Calculated properties

LAK on r2SCAN geometries gives a Ga atom (neighbours O at 1.81, 1.83, 1.83 and 1.84 Å; nearest metal Ga at 3.10 Å; 2.43 Å from the defect) at interstitial H (charge +1; as a hydroxyl; nearest metals Ga at 2.4 Å, Ga at 2.5 Å, In at 2.6 Å, In at 2.6 Å and In at 2.7 Å) in amorphous In-Ga oxide (In:Ga = 1:1) (remark: such values missed their lab check; a learned potential made the glass; the sign means little, as η is near 1) a ⁷¹Ga quadrupole coupling C_Q (eQV_zz/h) of -12.4 MHz and an EFG tensor asymmetry of 0.98.
optB88-vdW//rev-vdW-DF2 predicts that NO on acac-precovered Rh(111) (1.9 acac/nm²) (1.57 nm² cell, acac: acetylacetonate) (remark: the same calculation in rev-vdW-DF2 missed its lab check on clean surfaces) has an energy of adsorption (negative = exothermic) of -2.70 eV.
HSE06-D3(BJ) on r2SCAN+rVV10 geometries predicts that a bilayer of MoSiGeN4 (N-Si-N-Mo-N-Ge-N from the bottom) midway between AbBcBbA BcCaCcB and AbBcBbA CaAbAaC stacking (sites lettered from the bottom, anions in capitals) (remark: not checked against measurements) has an electrostatic potential offset between vacuum plateaus (top minus bottom) of -1073.8 mV.
ωB97M-V/SMD//B3LYP-D4 gives Si–N bond cleavage in the silicon nitride cluster model Si(NHSiH3)2(NH2)-NHSiH3 by HF with H3PO4 in aqueous solution (3 further explicit waters, etchant at 1 mol/L, its parts already together, associative path) (remark: this method missed its lab check) a ΔGPC relative to isolated reactants (T = 25 °C) of -87.5 kJ/mol.